Simulation summary

TaAm3NaO6 (R-3c); r²SCAN; Am-projected spin moment magnitude from a calculation with spin-orbit coupling 5.82 Bohr magnetons